{"compound": "Ag2 Ca3 P4 Zn2", "space_group": "P3̄m1, trigonal", "system": "neutral missing zinc atom (v_Zn), 33-atom supercell, referenced to the pure elements", "method": "r²SCAN", "formation energy E_f [eV]": 1.43}